1. orthorhombic TiWO4(100) surface (Pmma), t_film = 7.9 Å: GGA-PBEsol average nearest-neighbor distance ⟨dNN⟩ 1.863 Å, vertical distance between the film's topmost and bottommost nuclei 6.972 Å, shortest nearest-neighbor distance 1.778 Å
2. B2 FeCo (Pm-3m): GGA-PBE N(E) within ~0.2 eV of EF 0.746 states/eV per atom, ⟨vF⟩ 3.768 10⁵ m/s, spin polarization around the Fermi energy -59.21 %, largest local magnetic moment (spin contribution) 2.734 μ_B; vs experiment: ordered moment = 2.9 μB (for Fe)
3. rhombohedral NiRuGe4(11-20) surface (R-3m), t_film = 8.1 Å: GGA-PBEsol average nearest-neighbor distance ⟨dNN⟩ 2.432 Å, vertical distance between the film's topmost and bottommost nuclei 6.172 Å, shortest nearest-neighbor distance 2.376 Å
4. AlN, ultrathin sheet: GGA-PBEsol ionization potential (IP) 5.4 eV
5. rhombohedral PtKCsCl3Br3(11-20) surface (R3m), t_film = 3.7 Å: r2SCAN+D3(BJ)-ATM EA 4.5 eV
6. orthorhombic SnSi2Ge3(100) surface (Pmn2_1), 6.1-Å-thick slab passivated with hydrogen: r²SCAN calculated smallest direct gap 1.680 eV
7. PdNi (R-3m), (10-11) surface, 9.3 Å film: GGA-PBE electron work function 4.9 eV
8. rhombohedral GeSb2Te4 (R3m), ultrathin sheet, 1-layer-thick film: rev-vdW-DF2 average nearest-neighbor distance ⟨dNN⟩ 2.981 Å, geometric thickness (center to center of the outermost atoms) 11.10 Å, length of lattice vector a 4.244 Å